## ZrCp(NMe2)3 adsorbed on a free sheet of graphene, coverage 0.77 × 10¹⁴ cm⁻², molecular state
r2SCAN+rVV10 results
d_min(H_ads···C_surf), nonbonded: 2.78 angstrom
largest Zr-C bond length change, adsorbed minus free molecule: -0.025 angstrom
largest Zr-N bond length change, adsorbed minus free molecule: 0.025 angstrom

## HBr at the CH3-terminated Si(111) surface, one CH3 per topmost Si, coverage 0.87 × 10¹⁴ cm⁻², molecular state
r2SCAN+rVV10 results
d_min(H_ads···C_surf), nonbonded: 2.49 angstrom
largest Br-H bond length change, adsorbed minus free molecule: 0.006 angstrom